Calculated properties

Cu/Cu(111), single adatom at an A-type step with alternating Cu and Ag edge atoms / DFT-PBEsol (remark: the same calculation in r2SCAN+rVV10 missed its lab check on metal adatoms; the added element's arrangement is assumed) / adsorption energy at the step's foot, from the free atom (negative if bound): -3.704 eV
Ni/Mo(110), single adatom at a close-packed step / RPBE (remark: the same calculation in r2SCAN+rVV10 missed its lab check on metal adatoms) / adsorption energy at the step's foot, from the free atom (negative if bound): -4.467 eV
Ir/Ir(111), single adatom at an A-type step with alternating Ir and Zn edge atoms / RPBE (remark: the same calculation in r2SCAN+rVV10 missed its lab check on metal adatoms; the adatom is metastable, as it's lower once it enters or rearranges the surface; the added element's arrangement is assumed) / adsorption energy at the step's foot, from the free atom (negative if bound): -6.017 eV
isolated Ir adatom at the A-type step (square microfacet) of Rh(111) / DFT-PBEsol (remark: the same calculation in r2SCAN+rVV10 missed its lab check on metal adatoms; the adatom is metastable, as it's lower once it enters or rearranges the surface) / adsorption energy at the step's foot, from the free atom (negative if bound): -7.468 eV
isolated Ta adatom at the A-type step (square microfacet) of Ru(0001) / RPBE (remark: the same calculation in r2SCAN+rVV10 missed its lab check on metal adatoms) / adsorption energy at the step's foot, from the free atom (negative if bound): -8.078 eV
a single Ag adatom at a close-packed step of Ag(100) / r2SCAN+rVV10 (remark: this method missed its lab check on metal adatoms) / adsorption energy at the step's foot, from the free atom (negative if bound): -2.916 eV
one Mo adatom at the triangular-microfaceted B step of the Pt(111) surface / DFT-PBEsol (remark: the same calculation in r2SCAN+rVV10 missed its lab check on metal adatoms; the adatom is metastable, as it's lower once it enters or rearranges the surface) / adsorption energy at the step's foot, from the free atom (negative if bound): -6.514 eV
one Ir adatom at the triangular-microfaceted B step of the Co(0001) surface / RPBE (remark: the same calculation in r2SCAN+rVV10 missed its lab check on metal adatoms; the adatom is metastable, as it's lower once it enters or rearranges the surface) / adsorption energy at the step's foot, from the free atom (negative if bound): -5.858 eV